Calculated properties

- ordered Na₀.₂₅Li₀.₇₅H (Pm3̄m, no. 221): r2SCAN+D3(BJ)-ATM highest zone-centre vibration of the computed cell 1193 cm⁻¹, energy of mixing from NaH and LiH in the Fm-3m structure 57.93 meV/atom
- Ca1 Cr1 F4 (I4/mcm, no. 140), H on the F site, on 1 of 16 sublattice sites: GGA-PBEsol net spin moment of the cell 16 μB, largest spin moment on one atom 3.436 μB
- beta-Ga₂O₃(100) slab (C2/m, no. 12), 6.0 Å thick: PBEsol+D3 ionization potential 7.11 eV
- ordered Mg₀.₅Cd₀.₅O (P4̄m2, no. 115): SevenNet-l3i5+D3(BJ) (machine-learned potential) energy of mixing from CdO and MgO in the F-43m structure 8.688 meV/atom
- S4 Se4 Si3 Sn1 (P1, no. 1): PBEsol+D3 (remark: doubtful: it includes the strain energy of another functional's geometry) energy of mixing from SiSSe and SnSSe in the P1 structure -2.391 meV/atom
- 4H-SnS₂, isolated sheet, 4 layers thick: HSEsol (remark: doubtful) electron affinity 5.25 eV [observed: SnS2 (P-3m1): electron affinity 4.24 eV]
- Hf2 S5 Se3 Zr2, isolated sheet: HSE (remark: doubtful: it includes the strain energy of another functional's geometry) energy of mixing from HfZrSe4 and HfZrS4 as such sheets 1.855 meV/atom
- Mo3 Se2 Te6 W1 (P3m1, no. 156), neutral Se antisite on the Te site (site 5 of 6), 36-atom host supercell, chemical potentials taken from the elemental phases: rev-vdW-DF2 (remark: doubtful: it includes the strain energy of another functional's geometry) formation energy -0.71 eV